DFT results

According to PET-OMat-S+D3(BJ) (machine-learned potential), Mg2GeO4 [P-3m1] has an arithmetic mean of the Voigt and Reuss shear moduli of 63.99 GPa, an E$_{VRH}$ of 161.8 GPa, a C$_{11}$ of 171.4 GPa, a C$_{12}$ of 76.90 GPa, a C$_{13}$ of 58.66 GPa and a C$_{33}$ of 324.6 GPa. Measurements on Mg2GeO4 (spinel, Fd-3m) find a shear modulus of 110 GPa (single crystal, 298 K).

According to SevenNet-0 (machine-learned potential), ordered Zn$_{0.25}$Cd$_{0.75}$P$_{2}$ [P1, #1] has an arithmetic mean of the Voigt and Reuss shear moduli of 12.51 GPa, an E$_{VRH}$ of 34.37 GPa, a frequency of the highest optical mode at Γ in the computed cell of 369.7 1/cm, a CdP$_{2}$–ZnP$_{2}$ mixing energy (Pna21 endmembers as reference) of 4.248 meV atom⁻¹, a polycrystalline Poisson's ratio ν (Hill average) of 0.374 and a longitudinal wave velocity of the polycrystalline aggregate of 3.985 km s⁻¹.

At the GGA-PBEsol level, CaLaNO [R3m, #160] shows an arithmetic mean of the Voigt and Reuss shear moduli of 59.41 GPa, an E$_{VRH}$ of 151.4 GPa, a C$_{11}$ of 201.6 GPa, a C$_{12}$ of 76.05 GPa and a C$_{13}$ of 67.08 GPa.

According to PET-MAD-S 1.6 (machine-learned potential), InAsSSe3 [#1] has an arithmetic mean of the Voigt and Reuss shear moduli of 10.05 GPa, an E$_{VRH}$ of 25.32 GPa, a polycrystalline Poisson's ratio ν (Hill average) of 0.260, a longitudinal wave velocity of the polycrystalline aggregate of 2.662 km s⁻¹, an aggregate shear-wave velocity V$_{S}$ of 1.517 km s⁻¹ and a Debye temperature Θ$_{D}$ from the average sound velocity of 163.3 K.

According to MACE-MPA-0 (machine-learned potential), Sc$_{2}$IrAg [P4/mmm, #123] has an arithmetic mean of the Voigt and Reuss shear moduli of 41.65 GPa, an E$_{VRH}$ of 110.3 GPa, a C$_{11}$ of 141.7 GPa, a C$_{12}$ of 83.12 GPa, a C$_{13}$ of 87.31 GPa and a C$_{33}$ of 144.0 GPa.

According to PET-OMAD-S (machine-learned potential), CaZrSb [P4/nmm] has an arithmetic mean of the Voigt and Reuss shear moduli of 28.27 GPa, an E$_{VRH}$ of 72.87 GPa, a C$_{11}$ of 83.17 GPa, a C$_{12}$ of 57.29 GPa, a C$_{13}$ of 32.91 GPa and a C$_{33}$ of 105.3 GPa.

According to PET-OMat-S (machine-learned potential), Ti$_{2}$N [P$\bar{3}$1m, #162] has an arithmetic mean of the Voigt and Reuss shear moduli of 103.6 GPa, an E$_{VRH}$ of 262.7 GPa, a C$_{11}$ of 333.6 GPa, a C$_{12}$ of 117.8 GPa, a C$_{13}$ of 112.6 GPa and a C$_{33}$ of 346.6 GPa.

At the PET-OMat-S (machine-learned potential) level, MgZr$_{2}$N [R3m, #160] shows an arithmetic mean of the Voigt and Reuss shear moduli of 45.18 GPa, an E$_{VRH}$ of 114.6 GPa, a C$_{11}$ of 167.2 GPa, a C$_{12}$ of 46.43 GPa, a C$_{13}$ of 43.25 GPa and a C$_{33}$ of 143.0 GPa.

At the r²SCAN level, NbIrSi [F$\bar{4}$3m, #216] shows an arithmetic mean of the Voigt and Reuss shear moduli of 92.58 GPa, an E$_{VRH}$ of 243.4 GPa, a C$_{11}$ of 313.3 GPa, a C$_{12}$ of 171.9 GPa and a C$_{44}$ of 110.9 GPa.

At the PET-OMat-S (machine-learned potential) level, monoclinic RbCN [Cc, #9] shows an arithmetic mean of the Voigt and Reuss shear moduli of 4.71 GPa, an E$_{VRH}$ of 12.86 GPa, a frequency of the highest optical mode at Γ in the computed cell of 2117 1/cm, a polycrystalline Poisson's ratio ν (Hill average) of 0.365, a longitudinal wave velocity of the polycrystalline aggregate of 3.130 km s⁻¹ and an aggregate shear-wave velocity V$_{S}$ of 1.444 km s⁻¹.

At the PET-MAD-S 1.6 (machine-learned potential) level, Ta$_{2}$Nb$_{3}$WC$_{4}$ [Pm, #6] shows an arithmetic mean of the Voigt and Reuss shear moduli of 126.8 GPa, an E$_{VRH}$ of 323.7 GPa, a frequency of the highest optical mode at Γ in the computed cell of 637.8 1/cm, a TaNb$_{2}$C$_{2}$–TaW$_{2}$C$_{2}$ mixing energy (R$\bar{3}$m endmembers as reference) of -5.191 meV atom⁻¹, a polycrystalline Poisson's ratio ν (Hill average) of 0.277 and a longitudinal wave velocity of the polycrystalline aggregate of 5.983 km s⁻¹.

According to EAM (force field), PtAgCu [I4mm, #107] (remark: doubtful: it relaxed to a cell whose proportions differ from the given one's by over 8%) has an arithmetic mean of the Voigt and Reuss shear moduli of 51.59 GPa, an E$_{VRH}$ of 139.0 GPa, a C$_{11}$ of 256.5 GPa, a C$_{12}$ of 94.45 GPa, a C$_{13}$ of 125.2 GPa and a C$_{33}$ of 174.7 GPa.